(0001) face of wurtzite-structure ZnO after hydroxylation, carrying 5.6 OH bridges per nm², surface Zn atom (bonded to 4 O; 1.3 Å below the adsorbate-free surface's top heavy atom; one of 2 alike) beside intact adsorbed H2O, at a coverage of 0.92/nm² / PBEsol ΔSCF on r²SCAN+rVV10 geometries (remark: the slab has an unscreened polarization field; the slab's own field lowers the top's lines by roughly 0.2 eV against the substrate's; a bond of the surface opens) / ΔBE(Zn 2p3/2) vs. the substrate peak: 0.37 eV